Calculated properties

With derived from HSE06 and from an estimate of the branch point (r²SCAN), we obtain for ordered ZnSe<sub>0.75</sub>S<sub>0.25</sub> (space group P-43m, cubic) a shifted branch point energy E<sub>BP</sub> above the conduction band edge of -0.977 eV. With derived from HSE06 and from an estimate of the branch point (r²SCAN+rVV10), we obtain for BaB<sub>2</sub>S<sub>4</sub> (space group Cc, monoclinic) a shifted branch point energy E<sub>BP</sub> above the conduction band edge of -1.817 eV. With derived from HSE06 and from an estimate of the branch point (r²SCAN+rVV10), we obtain for HgGa<sub>4</sub>Sb<sub>4</sub>Te (space group R3m, rhombohedral) a shifted branch point energy E<sub>BP</sub> above the conduction band edge of -0.495 eV. Calculations on SrGa<sub>2</sub>Si<sub>2</sub>O<sub>8</sub> (space group Pnma, orthorhombic) with derived from HSE06 and from an estimate of the branch point (r²SCAN) yield a shifted branch point energy E<sub>BP</sub> above the conduction band edge of -1.908 eV. Calculations on AlGeTe3 (space group R-3) with derived from HSE06 and from an estimate of the branch point (r²SCAN+rVV10) yield a shifted branch point energy E<sub>BP</sub> above the conduction band edge of -0.995 eV. With derived from HSE06 and from an estimate of the branch point (r²SCAN), we obtain for Be2Pb2AsP3 (space group C2) a shifted branch point energy E<sub>BP</sub> above the conduction band edge of -0.481 eV. With derived from HSE06 and from an estimate of the branch point (r²SCAN), we obtain for Zn2SiO4 (space group Pbca) a shifted branch point energy E<sub>BP</sub> above the conduction band edge of -0.685 eV. Calculations on hexagonal InGaO<sub>3</sub> with derived from HSE06 and from an estimate of the branch point (r²SCAN) yield a shifted branch point energy E<sub>BP</sub> above the conduction band edge of 0.142 eV. Calculations on beta-GaO(OH) (space group Pmn21) with derived from HSE06 and from an estimate of the branch point (r²SCAN) yield a shifted branch point energy E<sub>BP</sub> above the conduction band edge of -0.951 eV. With derived from HSE06 and from an estimate of the branch point (r²SCAN+rVV10), we obtain for ordered CdTe<sub>0.5</sub>Se<sub>0.5</sub> (space group P-4m2, tetragonal) a shifted branch point energy E<sub>BP</sub> above the conduction band edge of -0.128 eV. Calculations on Ba<sub>6</sub>BiP<sub>3</sub> (space group P2<sub>1</sub>/m, monoclinic) with derived from HSE06 and from an estimate of the branch point (r²SCAN+rVV10) yield a shifted branch point energy E<sub>BP</sub> above the conduction band edge of -0.669 eV. With derived from HSE06 and from an estimate of the branch point (r²SCAN), we obtain for chalcopyrite ZnGeAs2 (space group I-42d) a shifted branch point energy E<sub>BP</sub> above the conduction band edge of -0.858 eV. With derived from HSE06 and from an estimate of the branch point (r²SCAN), we obtain for spinel ZnGa<sub>2</sub>O<sub>4</sub> a shifted branch point energy E<sub>BP</sub> above the conduction band edge of -0.422 eV. With derived from HSE06 and from an estimate of the branch point (r²SCAN), we obtain for rock salt MgSe (space group Fm-3m, cubic) a shifted branch point energy E<sub>BP</sub> above the conduction band edge of -0.915 eV. With derived from HSE06 and from an estimate of the branch point (r²SCAN+rVV10), we obtain for rock salt PbTe (space group Fm-3m, cubic) a shifted branch point energy E<sub>BP</sub> above the conduction band edge of -0.674 eV. With derived from HSE06 and from an estimate of the branch point (r²SCAN), we obtain for ordered BeGeAs<sub>0.5</sub>P<sub>1.5</sub> (space group C2, monoclinic) a shifted branch point energy E<sub>BP</sub> above the conduction band edge of -1.149 eV.